DFT results

C8H6AgN3 (P21/c, no. 14) by r²SCAN+rVV10 → compression modulus 20 GPa
InAlSe3 (indium aluminum selenide) (P61, no. 169) by r²SCAN+rVV10 → E(VB) − E(VB−1) 0.00 eV
V3MoMn2 intermetallic (P4/mmm, no. 123) by DFT-r2SCAN → real part of the relative permittivity at 633 nm 0.68, imaginary dielectric function ε2(633 nm) 30
Pd12Zn3In (P4/mmm) by DFT-r2SCAN → intensity reflection coefficient at 450 nm 59 %, intensity reflection coefficient at 550 nm 63 %, intensity reflection coefficient at 633 nm 63 %, intensity reflection coefficient at 650 nm 63 %
C24H22Cl2N4O6 (P-1, no. 2) by r²SCAN+rVV10 → C 2p electron count per atom (filled states) 2.5, occupied C 2p band center relative to the valence band maximum -5.91 eV, H 1s electron count per atom (filled states) 0.6, occupied H 1s band center relative to the valence band maximum -6.67 eV, O 2p electron count per atom (filled states) 4.5, occupied O 2p band center relative to the valence band maximum -4.09 eV
La2Rh6P (Fm-3m) by DFT-r2SCAN → P 3p electron count per atom (filled states) 3.3, barycentre of the filled part of the P 3p band referenced to the Fermi energy -5.44 eV
Rb2HgO2 (rubidium mercury oxide) (I4/mmm, no. 139) by DFT-r2SCAN → distance to the convex hull 0.0 meV/atom, crystal binding energy relative to isolated atoms 2.68 eV per atom, D_calc 5.50 g/cm^3, formation energy with SOC -1.170 eV per atom
Ca2Ru3O8 (C2/m) by DFT-r2SCAN → distance to the convex hull 35 meV/atom, crystal binding energy relative to isolated atoms 5.36 eV per atom, D_calc 5.11 g/cm^3
LiVPt6 intermetallic (P4/mmm, no. 123) by DFT-r2SCAN → V 3d contribution to N(EF) in states per eV per V atom 1.35, Pt 5d contribution to N(EF) in states per eV per Pt atom 0.81
Ba3Ni4Ge4 (barium nickel germanide) (Immm, no. 71) by DFT-r2SCAN → D_calc 6.52 g/cm^3
PoO(SeO3) (Ima2, no. 46) by DFT-r2SCAN → mh* along a 1.0 m_e, mh* along c 2.0 m_e, hole effective mass along b 9.4 m_e
moncheite (PtTe2) by r²SCAN+rVV10 → elastic stiffness constant C11 166 GPa, elastic stiffness constant C12 54.0 GPa, elastic stiffness constant C13 34.0 GPa, elastic stiffness constant C33 47.6 GPa, elastic stiffness constant C44 33.0 GPa, elastic stiffness constant C14 -18.8 GPa